DFT results

formula; method; remark; hopping barrier along the step's foot [eV]; barrier for descending the step by a hop, from its upper edge [eV]; Ehrlich-Schwoebel barrier by a hop (descent saddle less terrace saddle) [eV]; barrier for descending the step by exchange, from its upper edge [eV]
a single Bi adatom at a B step (with a triangular microfacet) of Hf(0001); RPBE; "the same calculation in r2SCAN+rVV10 missed its lab check on barriers; the program warned about an electronic state"; 0.250; 0.604; 0.534; 0.247